In4AlPAs4 (Imm2), at 1.5 GPa
functional: evGW@r2SCAN
calculated E_gap: 1.15 eV

Pt2Pd (#139)
functional: DFT (r2SCAN)
lattice parameter along the a axis: 2.781 angstrom
c: 11.74 angstrom
crystal density: 18.16 g/cm^3
average nearest-neighbour interatomic distance: 2.769 angstrom

Hf4CoPd (#123)
functional: MACE-MPA-0 (machine-learned potential)
ΔHf: -0.39 eV atom⁻¹

SrNiLiGa (R3m)
functional: DFT (r2SCAN)
min. optical phonon freq. at Γ (imag. as negative): 75.72 cm⁻¹

HfZr2 (#191)
functional: DFT (r2SCAN)
bulk resistivity at room temperature: 33.3 μΩ-cm

Ag7P (Fm-3m)
functional: PET-MAD-S 1.6 (machine-learned potential)
volume: 17.1 A^3/atom

ordered In1.5Al0.5O3 (#187), +1.6% axial strain in the [11-20] direction
functional: evGW0@r2SCAN
calculated minimum direct band gap: 3.283 eV

CaLa2PtAl3Ge2 (#38)
functional: PET-OMat-S (machine-learned potential)
min. optical phonon freq. at Γ (imag. as negative): 72.26 cm⁻¹

BaSr3Li4Sb4 (#12)
functional: DFT-PBEsol
ΔHf: -0.97 eV atom⁻¹

Ti2SSeTe2 (#6)
functional: PBEsol+DMFT
calculated E_gap: 0.00 eV

CdZn5S4Se2 (#156), [0001]–[11-20] shear strain: +6.75%
functional: DFT-PBEsol
min. optical phonon freq. at Γ (imag. as negative): 29.95 cm⁻¹

MgBeO2 (#26)
functional: DFT (r2SCAN)
crystal density: 2.969 g/cm^3
average nearest-neighbour interatomic distance: 1.730 angstrom
average distance from Be to its 4 nearest neighbors: 1.689 angstrom
average distance from Mg to its 4 nearest neighbors: 1.951 angstrom

BaPdCuGa (#160), under biaxial strain of -3% in the (0001) plane
functional: DFT (r2SCAN)
lattice parameter along the a axis: 4.258 angstrom
c: 17.17 angstrom
crystal density: 6.969 g/cm^3
average nearest-neighbour interatomic distance: 2.688 angstrom
shortest Pd nearest-neighbour distance: 2.506 angstrom
first-shell Pd bond distance (max.): 2.615 angstrom

Ag5H3F2 (#12)
functional: DFT (r2SCAN)
crystal density: 8.021 g/cm^3
average nearest-neighbour interatomic distance: 2.072 angstrom
lattice parameter along the a axis: 11.49 angstrom
length of lattice vector b: 2.952 angstrom
c: 7.810 angstrom
angle β between the conventional lattice vectors a and c: 114.9 °

LaNi (Cmcm)
functional: HISS+SOC
electronic DOS in a window of about ±0.2 eV centered on the Fermi energy: 0.651 states/eV per atom
⟨vF⟩: 4.631 10⁵ m/s

BaRh2Cd (#166)
functional: PET-OMat-S (machine-learned potential)
largest normal-mode wavenumber at the simulation cell's Brillouin-zone center: 201.2 cm⁻¹

CoSc3N (#221)
functional: DFT-PBEsol
elastic stiffness c44: 59.40 GPa
highest spin magnetic moment among all atomic sites: 0.408 μB
ν_VRH: 0.335
longitudinal wave speed cL in a polycrystal: 6.282 km s⁻¹
transverse sound velocity vt of the polycrystalline aggregate: 3.127 km s⁻¹
θD^el: 417.0 K

RbMgBi (#129), under biaxial strain of -1.5% in the (110) plane
functional: PET-OMat-S (machine-learned potential)
strain energy: 1.978 meV/atom
mean biaxial stress (tension positive): -0.595 GPa

Cu3Sc3SiSe8 (#81), under biaxial strain of -1.2% in the (001) plane
functional: DFT (r2SCAN)
volume: 24.5 A^3/atom

CaZrN2 (R-3m), +1% biaxial strain in the (0001) plane
functional: AM05
calculated E_gap: 0.42 eV

CsCuC2 (P4/mmm)
functional: vdW-DF3-opt2
volume: 27.3 A^3/atom

Ag3AlGa2O6 (#12)
functional: DFT-PBEsol
effective mass of electrons: 0.22 m_0

BeO (beryllium oxide) (#176), under 4.5 GPa
functional: DFT (r2SCAN)
remark: without LO-TO splitting
maximum zone-center phonon frequency (no LO-TO splitting): 1086 cm⁻¹
measured: BeO (bromellite, P63mc) at ambient pressure: highest zone-centre phonon = 1097 cm⁻¹ (Raman)

BeCdSSe (R3m)
functional: HLE16
calculated minimum direct band gap: 2.185 eV